Calculated properties

We ran r²SCAN+rVV10 on AsCuHg2S4 (Cm) and found that its calculated direct band gap is 1.34 eV.
We ran PBE on Mn2O6Te (P31m) and found that its calculated direct band gap is 1.33 eV.